vacuum-separated HfO₂ (001) slab containing 6 cation planes and constructed from the non-centrosymmetric orthorhombic structure (space group Pca2_1), polar axis c, with 1 × (Cl⁻ added on the positive face and H⁺ added on the negative face) per 26 Å² cell / HSE06 on r2SCAN+rVV10 geometries (remark: not checked against measurements; sensitive to the arrangement of H) / E_vac at the face with positive polarisation charge referenced to E_vac at the face with negative polarisation charge: 0.45 eV